Relaxed structures from a DFT study of a Ga vacancy near the interface of SiO2 on the polar faces of Al0.25Ga0.75N

They can include metastable forms and reference structures, such as a clean host or a free molecule. Learned potentials proposed many of the starting structures, and made any amorphous part.

A periodic cell (Al20Ga58H6N75O73Si33, charge +2, net moment 1 μB), relaxed in r2SCAN:
265
Lattice="11.4786 0 0 -0.4415 11.4701 0 0.8757 -0.6175 24.9292" pbc="T T T"
N 2.254 8.781 0.392
N 8.429 7.122 0.488
N 4.591 10.986 0.495
Ga 3.69 0.819 0.688
N 9.34 4.111 0.679
N 3.248 5.671 0.718
N 0.101 6.412 0.672
N 5.361 7.895 0.658
N 1.804 0.36 0.815
N 0.989 3.37 0.807
N 6.175 4.83 0.769
N 10.658 9.516 0.794
N 7.699 10.303 0.834
N 10.315 1.107 0.896
N 7.147 1.86 0.887
N 4.068 2.655 0.95
Ga 1.862 6.984 1.237
Ga 10.225 7.667 1.209
Ga 4.033 9.251 1.181
Al 0.971 9.994 1.151
Ga 11.093 4.67 1.311
Ga 7.971 5.362 1.258
Ga 7.164 8.477 1.285
Ga 6.702 0.045 1.356
Al 0.546 1.63 1.387
Ga 8.947 2.355 1.402
Ga 2.722 3.946 1.434
Al 4.969 6.141 1.372
Al 9.414 10.828 1.402
Ga 5.84 3.12 1.551
N 0.992 9.686 3.043
N 0.394 1.834 3.234
N 7.969 5.417 3.244
N 1.934 6.974 3.229
N 10.217 7.703 3.191
N 7.115 8.473 3.24
N 4.064 9.212 3.196
N 6.576 0.078 3.316
N 8.878 2.384 3.349
N 11.101 4.706 3.259
N 4.969 6.206 3.275
N 9.36 10.793 3.28
N 2.754 3.992 3.364
N 5.756 3.137 3.462
Ga 10.693 9.496 3.839
Ga 10.231 1.1 3.933
Ga 9.337 4.195 3.925
Al 6.259 4.947 3.938
Al 3.238 5.745 3.914
Ga 0.118 6.49 3.865
Ga 8.465 7.203 3.892
Al 5.403 7.97 3.87
Al 2.381 8.7 3.867
Ga 7.571 10.265 3.914
Ga 7.116 1.846 4.001
Ga 0.977 3.51 3.954
Ga 3.955 2.68 4.121
Ga 4.421 10.929 4.061
N 3.045 0.672 4.338
N 2.25 0.46 5.506
N 10.383 1.123 5.845
N 6.349 4.997 5.823
N 3.25 5.78 5.81
N 0.2 6.479 5.831
N 8.552 7.274 5.838
N 5.437 8.037 5.779
N 2.458 8.746 5.773
N 10.836 9.567 5.768
N 7.217 1.846 5.926
N 1.028 3.507 5.867
N 9.458 4.228 5.863
N 7.659 10.325 5.863
N 4.165 2.722 6.009
N 4.666 10.998 5.976
Ga 1.155 10.068 6.341
Ga 0.691 1.688 6.384
Al 1.942 7.001 6.425
Ga 9.473 10.797 6.448
Al 6.834 0.093 6.534
Ga 9.019 2.415 6.466
Ga 5.966 3.234 6.548
Ga 2.796 4.022 6.527
Al 11.189 4.735 6.462
Ga 8.107 5.493 6.527
Ga 5.033 6.263 6.528
Ga 10.338 7.782 6.455
Ga 7.202 8.521 6.512
Al 4.184 9.244 6.508
Ga 3.88 0.903 6.604
N 0.726 1.59 8.331
N 11.217 4.696 8.335
N 1.96 6.996 8.312
N 1.132 10.158 8.321
N 6.81 0.128 8.415
N 9.024 2.405 8.374
N 2.841 3.962 8.434
N 10.323 7.809 8.393
N 4.216 9.246 8.397
N 9.481 10.79 8.37
N 3.733 0.918 8.491
N 5.92 3.255 8.482
N 8.074 5.475 8.472
N 5.092 6.268 8.512
N 7.169 8.506 8.469
Ga 2.405 8.793 8.924
Ga 10.369 1.123 8.955
Al 4.163 2.729 8.989
Ga 1.06 3.413 9.043
Ga 9.453 4.192 9.03
Ga 0.156 6.494 8.954
Ga 7.711 10.3 9.032
Al 2.007 0.398 9.06
Ga 7.26 1.93 9.063
Ga 3.301 5.734 9.074
Ga 8.561 7.272 9.116
Ga 10.839 9.579 9.055
Ga 4.62 11.049 9.086
Al 6.364 4.983 9.168
Al 5.462 8.025 9.186
N 4.125 2.768 10.811
N 10.354 1.144 10.854
N 9.469 4.128 10.931
N 0.19 6.514 10.87
N 2.388 8.723 10.851
N 7.743 10.314 10.94
N 2.037 0.419 10.995
N 7.297 1.94 11.003
N 1.021 3.324 10.979
N 3.229 5.759 11.045
N 4.574 11.049 11.05
N 6.355 4.961 11.115
N 8.58 7.272 11.05
N 10.884 9.611 11.052
Al 1.902 6.992 11.234
N 5.38 8.102 11.163
Ga 11.231 4.696 11.532
Ga 6.842 0.136 11.556
Ga 3.854 1.04 11.559
Al 0.591 1.555 11.574
Al 9.072 2.39 11.563
Ga 5.862 3.111 11.615
Ga 1.221 10.09 11.617
Ga 9.487 10.859 11.55
Ga 2.774 3.922 11.675
Ga 8.201 5.435 11.676
Ga 10.373 7.775 11.745
Ga 7.259 8.562 11.71
Al 3.975 9.359 11.678
Ga 5.011 6.238 11.831
O 5.077 1.965 13.039
O 2.669 9.784 13.112
O 11.748 0.911 13.169
O 9.376 2.13 13.242
H 2.787 3.8 13.192
O 6.981 -0.048 13.32
O 11.425 5.166 13.266
H 10.589 7.91 13.257
O 8.732 5.266 13.381
O 7.548 8.92 13.477
O 5.01 6.018 13.644
O 9.119 11.032 13.747
Si 10.34 1.069 13.97
Si 7.529 10.413 14.069
Si 10.119 5.246 14.2
O 3.287 7.704 14.551
Si 5.214 2.277 14.655
O 6.4 3.412 14.744
Si 3.012 9.285 14.684
O 4.406 10.049 14.901
Si 4.144 6.37 14.961
O 3.745 2.737 15.148
O 10.175 3.997 15.216
O 10.124 6.558 15.184
O 3 5.248 15.259
O 10.665 1.453 15.5
O 5.619 1.022 15.572
O 6.931 10.476 15.584
O 1.167 3.245 15.686
Si 2.698 3.762 15.833
O 1.911 9.525 15.84
O 7.766 5.598 15.877
Si 5.381 10.92 15.86
Si 11.083 2.955 16.02
Si 7.127 4.087 16.046
O 5.035 6.629 16.329
Si 8.961 6.671 16.288
O 8.648 8.268 16.52
O 8.13 3.018 16.729
O 10.937 9.649 16.655
O 5.908 4.297 17.102
Si 0.977 9.367 17.175
O 4.867 10.579 17.347
O 2.97 3.784 17.406
Si 9.486 9.387 17.356
O 10.619 3.061 17.579
Si 5.58 5.788 17.645
O 8.635 10.744 17.634
O 9.466 6.179 17.75
O 1.067 7.901 17.91
Si 9.059 2.969 18.069
O 1.447 10.493 18.27
O 6.911 6.29 18.474
O 4.382 5.656 18.716
Si 3.138 4.617 18.757
Si 5.375 -0.464 18.902
O 8.863 1.591 18.872
Si 8.412 5.777 18.914
O 9.886 8.902 18.859
Si 8.48 0.036 18.956
O 1.83 5.532 19.022
O 8.56 4.165 19.061
O 6.906 -0.1 19.171
O 4.503 0.888 19.162
Si 1.357 7.053 19.287
Si 1.682 -0.372 19.77
O 3.428 3.441 19.824
O 4.448 9.711 19.779
O 2.068 1.194 19.919
O 2.546 7.845 20.049
Si 3.553 1.855 20.067
Si 9.949 9.826 20.198
O 11.206 10.834 20.234
O 8.867 6.486 20.294
O 11.545 6.873 20.277
O 8.668 10.79 20.275
Si 3.257 9.129 20.708
O 2.186 10.337 20.852
Si 10.153 7.109 21.052
O 10.004 8.699 21.344
O 4.214 1.856 21.557
O 5.738 -0.276 22.025
O 3.631 8.687 22.249
Si 5.198 1.123 22.559
O 10.075 6.424 22.568
O 6.13 8.543 23.065
O 5.301 4.119 23.246
O 1.552 7.22 23.166
O 11.433 4.198 23.277
O 1.45 0.823 23.408
O 6.348 1.87 23.424
O 10.082 1.871 23.372
O 8.723 4.077 23.386
O 2.7 4.611 23.363
O 7.35 6.181 23.395
Ga 6.037 10.278 23.37
O 4.622 6.549 23.513
Si 2.669 8.297 23.501
O 7.741 10.863 23.504
Ga 1.135 5.509 23.637
O 8.676 8.269 23.592
O 10.295 10.294 23.637
O 4.054 0.512 23.729
Ga 6.973 3.683 23.739
Si 8.91 6.678 23.665
O 1.876 9.75 23.671
Ga 11.178 0.56 23.833
Si 10.144 3.415 23.789
Si 4.15 5.016 23.84
Si 6.1 7.17 23.802
Si 2.56 -0.158 23.941
Si 8.814 9.803 23.986
H 1.916 2.803 24.712
H 11.438 8.987 24.705
H 7.974 1.23 24.79
H 5.107 2.23 24.88

A periodic cell (Al20Ga58H6N75O73Si33, charge +3), relaxed in r2SCAN:
265
Lattice="11.4786 0 0 -0.4415 11.4701 0 0.8757 -0.6175 24.9292" pbc="T T T"
N 2.311 8.812 0.397
N 8.509 7.133 0.482
N 4.7 10.988 0.483
N 5.44 7.908 0.635
Ga 3.803 0.82 0.677
N 9.421 4.122 0.701
N 6.257 4.86 0.739
N 3.312 5.694 0.705
N 0.172 6.406 0.686
N 1.93 0.349 0.825
N 10.77 9.52 0.825
N 7.816 10.302 0.846
N 7.274 1.874 0.868
N 1.063 3.325 0.92
N 10.48 1.114 1.024
N 4.161 2.67 0.952
Ga 4.096 9.255 1.124
Ga 8.05 5.38 1.24
Ga 1.921 7.015 1.236
Ga 10.307 7.679 1.216
Ga 6.823 0.052 1.278
Ga 11.171 4.67 1.318
Al 5.037 6.154 1.338
Ga 7.239 8.482 1.268
Al 1.068 9.999 1.317
Ga 9.071 2.361 1.418
Ga 2.803 3.971 1.397
Al 9.53 10.819 1.425
Al 0.725 1.566 1.541
Ga 5.957 3.141 1.474
N 1.071 9.834 3.134
N 8.044 5.429 3.235
N 1.979 6.985 3.238
N 10.249 7.695 3.199
N 7.154 8.472 3.235
N 4.105 9.189 3.171
N 6.752 0.092 3.258
N 2.801 4.033 3.343
N 11.163 4.677 3.274
N 5.017 6.196 3.255
N 9.456 10.781 3.31
N 9.003 2.378 3.367
N 5.925 3.189 3.396
N 0.809 1.566 3.513
Al 2.337 8.767 3.833
Ga 10.837 9.488 3.815
Ga 9.39 4.203 3.935
Al 6.353 4.997 3.915
Al 3.265 5.803 3.896
Ga 0.156 6.504 3.853
Ga 8.517 7.211 3.883
Al 5.441 7.939 3.85
Ga 7.698 10.236 3.9
Ga 10.306 1.068 3.982
Ga 7.227 1.856 3.978
Ga 1.035 3.559 3.994
Ga 4.78 10.752 3.97
Ga 4.183 2.996 4.055
N 1.931 1.036 4.167
N 1.881 0.805 5.418
N 6.309 4.986 5.806
N 3.228 5.766 5.797
N 0.164 6.483 5.835
N 8.494 7.26 5.838
N 5.388 8.042 5.761
N 2.389 8.748 5.789
N 10.737 9.534 5.787
N 4.559 11.017 5.837
N 10.252 1.124 5.888
N 7.159 1.848 5.898
N 4.111 2.698 5.89
N 0.965 3.52 5.89
N 9.419 4.231 5.876
N 7.591 10.321 5.853
Ga 3.715 0.887 6.418
Al 1.911 6.966 6.424
Al 6.765 0.107 6.506
Ga 0.468 1.746 6.503
Ga 8.934 2.43 6.485
Ga 5.922 3.22 6.533
Ga 2.745 4.012 6.513
Al 11.137 4.757 6.48
Ga 8.06 5.485 6.535
Ga 5.001 6.26 6.527
Ga 10.258 7.741 6.469
Ga 7.152 8.515 6.51
Al 4.111 9.24 6.478
Ga 0.965 9.782 6.518
Ga 9.395 10.783 6.478
N 3.63 0.901 8.344
N 11.161 4.694 8.348
N 1.911 6.981 8.309
N 6.73 0.122 8.378
N 0.63 1.593 8.391
N 8.951 2.402 8.387
N 2.789 3.943 8.41
N 10.263 7.794 8.408
N 4.157 9.25 8.366
N 1.053 10.118 8.386
N 9.412 10.778 8.392
N 5.846 3.242 8.452
N 8.014 5.461 8.473
N 5.039 6.263 8.504
N 7.112 8.497 8.461
Ga 10.274 1.11 9.002
Al 4.094 2.693 8.951
Ga 9.395 4.186 9.047
Ga 0.105 6.489 8.976
Ga 2.373 8.759 8.96
Ga 7.633 10.292 9.034
Ga 4.532 11.061 9.043
Al 1.938 0.393 9.052
Ga 7.188 1.921 9.062
Ga 1.004 3.419 9.068
Ga 3.252 5.716 9.075
Ga 8.496 7.257 9.128
Ga 10.737 9.556 9.125
Al 6.302 4.971 9.166
Al 5.407 8.024 9.179
N 4.068 2.733 10.773
N 10.285 1.13 10.885
N 9.415 4.117 10.942
N 0.136 6.509 10.885
N 2.336 8.7 10.872
N 7.68 10.306 10.934
N 1.985 0.408 10.982
N 7.237 1.93 10.993
N 0.971 3.319 10.99
N 3.177 5.74 11.039
N 4.508 11.045 11.009
N 6.298 4.945 11.107
N 8.518 7.261 11.056
N 10.818 9.603 11.094
N 5.321 8.096 11.152
Al 1.849 6.968 11.273
Ga 6.776 0.124 11.544
Ga 11.175 4.686 11.55
Ga 3.799 1.028 11.569
Al 0.535 1.545 11.576
Al 9.008 2.383 11.582
Ga 5.797 3.097 11.605
Ga 1.17 10.083 11.634
Ga 9.414 10.851 11.605
Ga 2.73 3.9 11.671
Ga 8.145 5.423 11.689
Ga 7.199 8.554 11.711
Al 3.924 9.358 11.68
Ga 4.959 6.228 11.832
Ga 10.309 7.757 11.776
O 5.025 1.96 13.025
O 2.637 9.802 13.105
O 11.705 0.909 13.172
H 2.787 3.77 13.184
O 6.925 -0.064 13.305
O 9.322 2.129 13.259
O 11.408 5.166 13.272
H 10.521 7.889 13.285
O 8.716 5.27 13.379
O 7.51 8.916 13.47
O 4.977 6.005 13.639
O 9.072 11.034 13.724
Si 10.299 1.075 13.98
Si 7.479 10.408 14.065
Si 10.099 5.244 14.209
O 3.257 7.7 14.515
Si 5.18 2.277 14.65
O 6.376 3.402 14.731
Si 2.993 9.282 14.677
O 4.395 10.033 14.881
Si 4.112 6.368 14.959
O 3.713 2.743 15.132
O 10.152 3.984 15.207
O 10.109 6.553 15.189
O 2.966 5.249 15.258
O 10.634 1.448 15.506
O 5.576 1.014 15.556
O 6.902 10.486 15.581
O 1.142 3.241 15.693
Si 2.671 3.761 15.84
O 1.904 9.528 15.834
O 7.748 5.598 15.865
Si 5.346 10.916 15.856
Si 11.059 2.952 16.027
Si 7.104 4.087 16.035
O 5.005 6.635 16.322
Si 8.941 6.67 16.289
O 8.638 8.269 16.515
O 10.938 9.634 16.646
O 8.105 3.02 16.725
O 5.882 4.304 17.082
Si 0.977 9.37 17.177
Si 9.487 9.383 17.349
O 4.827 10.569 17.337
O 2.965 3.77 17.407
O 10.592 3.068 17.582
Si 5.562 5.793 17.638
O 8.647 10.748 17.617
O 9.448 6.174 17.747
O 1.091 7.906 17.909
Si 9.031 2.972 18.069
O 1.442 10.505 18.261
O 6.896 6.293 18.466
O 4.372 5.65 18.713
Si 3.134 4.603 18.759
Si 8.479 0.032 18.938
O 8.842 1.592 18.867
Si 8.396 5.779 18.916
O 9.887 8.901 18.854
Si 4.928 10.993 18.894
O 1.823 5.518 19.014
O 6.906 -0.123 19.131
O 8.533 4.166 19.064
O 4.51 0.88 19.163
Si 1.376 7.047 19.279
Si 1.69 -0.38 19.773
O 3.432 3.431 19.829
O 4.461 9.7 19.782
O 2.089 1.18 19.955
Si 3.572 1.847 20.078
O 2.577 7.81 20.051
Si 9.951 9.832 20.188
O 11.208 10.838 20.23
O 8.872 6.488 20.292
O 11.558 6.888 20.26
O 8.665 10.791 20.262
Si 3.272 9.105 20.706
O 2.186 10.299 20.837
Si 10.168 7.117 21.031
O 10.007 8.707 21.339
O 4.268 1.857 21.557
O 5.835 -0.251 21.995
O 3.665 8.678 22.25
Si 5.274 1.135 22.546
O 10.132 6.423 22.548
O 6.213 8.547 23.029
O 5.359 4.118 23.242
O 1.573 7.25 23.207
O 11.508 4.191 23.296
Ga 6.145 10.283 23.309
O 6.425 1.883 23.417
O 8.805 4.05 23.379
O 2.762 4.636 23.356
O 7.436 6.185 23.382
O 1.571 0.893 23.467
O 10.173 1.842 23.471
O 4.709 6.556 23.499
Si 2.687 8.343 23.509
O 7.84 10.866 23.531
Ga 1.196 5.521 23.637
O 8.759 8.284 23.6
O 1.917 9.8 23.622
O 4.159 0.508 23.731
Ga 7.045 3.701 23.695
Si 8.991 6.692 23.658
O 10.411 10.324 23.702
Si 10.223 3.407 23.807
Si 4.215 5.035 23.82
Si 6.183 7.177 23.772
Ga 11.328 0.577 23.916
Si 2.655 -0.141 23.966
Si 8.929 9.812 23.999
H 11.584 8.999 24.735
H 8.138 1.257 24.769
H 1.941 2.642 24.822
H 5.185 2.241 24.875

A periodic cell (Al20Ga58H6N75O73Si33, charge +4, net moment 1 μB), relaxed in r2SCAN:
265
Lattice="11.4786 0 0 -0.4415 11.4701 0 0.8757 -0.6175 24.9292" pbc="T T T"
N 2.317 8.798 0.396
N 8.508 7.13 0.479
N 4.701 10.985 0.485
N 5.44 7.905 0.635
Ga 3.81 0.819 0.677
N 9.421 4.12 0.701
N 6.257 4.859 0.74
N 3.314 5.69 0.706
N 0.172 6.402 0.684
N 1.934 0.349 0.835
N 10.761 9.511 0.821
N 7.814 10.299 0.845
N 7.274 1.873 0.868
N 1.063 3.325 0.919
N 10.479 1.113 1.023
N 4.162 2.668 0.953
Ga 4.102 9.254 1.119
Ga 8.05 5.378 1.237
Ga 1.922 7.005 1.226
Ga 10.302 7.669 1.206
Al 1.064 9.995 1.248
Ga 6.823 0.051 1.274
Ga 11.17 4.667 1.314
Al 5.038 6.153 1.337
Ga 7.239 8.48 1.262
Ga 9.069 2.361 1.415
Ga 2.804 3.968 1.394
Al 9.526 10.82 1.417
Al 0.721 1.57 1.534
Ga 5.958 3.14 1.473
N 1.051 9.773 3.099
N 8.048 5.433 3.236
N 1.973 6.993 3.235
N 10.255 7.695 3.198
N 7.156 8.474 3.235
N 4.106 9.197 3.175
N 6.757 0.096 3.258
N 2.799 4.036 3.344
N 11.164 4.676 3.275
N 5.016 6.2 3.257
N 9.456 10.785 3.307
N 9.002 2.382 3.367
N 5.929 3.194 3.396
N 0.808 1.557 3.511
Al 2.366 8.749 3.848
Ga 10.798 9.481 3.827
Ga 9.389 4.204 3.936
Al 6.355 5.001 3.915
Al 3.266 5.805 3.895
Ga 0.155 6.498 3.858
Ga 8.514 7.213 3.885
Al 5.446 7.941 3.852
Ga 7.694 10.239 3.9
Ga 10.297 1.074 3.985
Ga 7.228 1.86 3.98
Ga 1.036 3.562 3.996
Ga 4.79 10.758 3.973
Ga 4.189 3.006 4.056
N 1.919 1.022 4.163
N 1.876 0.796 5.414
N 6.31 4.989 5.808
N 3.227 5.77 5.797
N 0.165 6.484 5.84
N 8.496 7.264 5.841
N 5.389 8.046 5.762
N 2.389 8.755 5.789
N 10.74 9.537 5.79
N 4.561 11.02 5.84
N 10.251 1.126 5.891
N 7.161 1.852 5.902
N 4.109 2.699 5.89
N 0.965 3.52 5.892
N 9.419 4.233 5.88
N 7.593 10.324 5.855
Ga 3.72 0.889 6.421
Al 1.911 6.966 6.429
Al 6.768 0.11 6.509
Ga 0.468 1.747 6.506
Ga 8.934 2.434 6.491
Ga 5.922 3.222 6.534
Ga 2.747 4.014 6.513
Al 11.136 4.758 6.485
Ga 8.06 5.487 6.537
Ga 5.002 6.263 6.527
Ga 10.258 7.741 6.476
Ga 7.153 8.519 6.513
Al 4.116 9.245 6.483
Ga 0.965 9.783 6.53
Ga 9.393 10.787 6.484
N 3.63 0.904 8.346
N 1.912 6.986 8.313
N 6.732 0.126 8.382
N 0.63 1.594 8.393
N 8.953 2.408 8.397
N 2.789 3.947 8.41
N 11.159 4.697 8.357
N 10.264 7.799 8.415
N 4.158 9.253 8.368
N 1.053 10.12 8.393
N 9.414 10.782 8.397
N 5.846 3.244 8.454
N 8.014 5.466 8.48
N 5.039 6.266 8.505
N 7.113 8.501 8.465
Ga 10.276 1.113 9.009
Al 4.094 2.696 8.953
Ga 0.108 6.494 8.981
Ga 2.376 8.763 8.967
Ga 7.634 10.297 9.039
Ga 4.533 11.065 9.047
Al 1.94 0.396 9.057
Ga 7.188 1.924 9.067
Ga 1.007 3.418 9.065
Ga 9.391 4.193 9.051
Ga 3.252 5.719 9.076
Ga 8.496 7.264 9.13
Ga 10.738 9.562 9.133
Al 6.299 4.973 9.164
Al 5.407 8.027 9.182
N 4.067 2.738 10.775
N 10.285 1.135 10.893
N 0.139 6.513 10.893
N 2.337 8.705 10.877
N 7.682 10.309 10.938
N 1.986 0.413 10.985
N 7.239 1.933 11
N 0.971 3.32 10.989
N 9.419 4.122 10.962
N 3.178 5.742 11.041
N 4.509 11.049 11.011
N 6.299 4.948 11.11
N 8.519 7.265 11.063
N 10.82 9.609 11.103
N 5.322 8.099 11.156
Al 1.855 6.975 11.28
Ga 6.775 0.126 11.549
Ga 11.191 4.689 11.54
Ga 3.8 1.031 11.576
Al 0.537 1.546 11.583
Al 9.006 2.379 11.598
Ga 5.797 3.096 11.608
Ga 1.175 10.09 11.647
Ga 9.413 10.854 11.618
Ga 2.734 3.903 11.669
Ga 8.129 5.441 11.675
Ga 7.194 8.565 11.715
Al 3.925 9.364 11.686
Ga 4.955 6.235 11.836
Ga 10.313 7.768 11.777
O 5.023 1.954 13.021
O 2.631 9.815 13.106
O 11.708 0.909 13.179
H 2.764 3.77 13.186
O 6.929 -0.064 13.308
O 9.332 2.138 13.273
O 11.414 5.154 13.271
H 10.516 7.881 13.291
O 8.746 5.229 13.371
O 7.517 8.916 13.474
O 4.978 5.998 13.64
O 9.074 11.037 13.729
Si 10.305 1.074 13.99
Si 7.479 10.408 14.073
Si 10.136 5.23 14.237
O 3.251 7.699 14.489
Si 5.181 2.271 14.646
O 6.383 3.393 14.717
Si 2.99 9.282 14.675
O 4.398 10.024 14.873
Si 4.102 6.37 14.954
O 3.717 2.751 15.122
O 10.176 3.984 15.233
O 10.107 6.559 15.174
O 2.957 5.251 15.252
O 10.64 1.443 15.518
O 5.573 1.01 15.552
O 6.898 10.483 15.586
O 1.153 3.231 15.713
Si 2.681 3.762 15.845
O 7.757 5.597 15.803
O 1.908 9.523 15.836
Si 5.339 10.911 15.857
Si 7.104 4.085 16.018
Si 11.075 2.935 16.055
O 4.992 6.644 16.316
Si 8.932 6.679 16.278
O 8.641 8.275 16.502
O 10.941 9.634 16.642
O 8.114 3.035 16.717
O 5.887 4.32 17.06
Si 0.98 9.368 17.179
Si 9.491 9.389 17.345
O 4.805 10.569 17.332
O 2.993 3.776 17.407
O 10.591 3.058 17.6
Si 5.556 5.803 17.629
O 8.651 10.753 17.61
O 9.44 6.161 17.724
O 1.089 7.902 17.905
Si 9.023 2.971 18.074
O 1.444 10.502 18.265
O 6.903 6.305 18.433
O 4.383 5.65 18.719
Si 3.141 4.605 18.764
O 9.882 8.899 18.848
Si 8.471 0.027 18.932
O 8.819 1.591 18.863
Si 8.392 5.78 18.907
Si 4.918 10.993 18.889
O 1.828 5.517 19.007
O 6.9 -0.14 19.116
O 8.522 4.169 19.062
O 4.511 0.886 19.167
Si 1.374 7.044 19.276
Si 1.684 -0.38 19.775
O 3.43 3.433 19.834
O 4.448 9.703 19.778
O 2.086 1.179 19.956
Si 3.568 1.848 20.081
O 2.57 7.809 20.054
Si 9.946 9.831 20.183
O 11.2 10.841 20.225
O 8.869 6.495 20.276
O 11.554 6.881 20.253
O 8.657 10.787 20.256
Si 3.263 9.107 20.702
O 2.173 10.297 20.847
Si 10.165 7.117 21.023
O 10.005 8.706 21.335
O 4.258 1.858 21.565
O 5.837 -0.244 21.986
O 3.665 8.684 22.247
Si 5.273 1.138 22.544
O 10.126 6.418 22.539
O 6.209 8.545 23.028
O 5.363 4.123 23.236
O 1.577 7.242 23.204
O 11.509 4.185 23.294
Ga 6.151 10.284 23.29
O 6.419 1.883 23.422
O 8.805 4.054 23.382
O 2.762 4.626 23.36
O 7.431 6.181 23.381
O 1.572 0.883 23.47
O 10.167 1.839 23.473
O 4.7 6.559 23.501
Si 2.696 8.329 23.502
O 7.843 10.865 23.529
Ga 1.196 5.513 23.628
O 8.757 8.279 23.6
O 4.162 0.497 23.733
Ga 7.046 3.701 23.692
Si 8.988 6.686 23.651
O 1.923 9.785 23.657
O 10.413 10.318 23.71
Si 10.222 3.405 23.805
Si 4.215 5.033 23.816
Si 6.179 7.175 23.769
Ga 11.324 0.574 23.909
Si 2.659 -0.146 23.967
Si 8.928 9.806 23.997
H 11.563 8.99 24.731
H 8.138 1.257 24.769
H 1.942 2.645 24.82
H 5.189 2.238 24.876
